First-principles data

Crystal & Symmetry & Method & Calculated energy gap [eV] \\
\hline
Rb2HgMnCl6 & Fm-3m & HSE06 & 1.7 \\
C4H3N5 & P21/c & HSE06 & 4.5 \\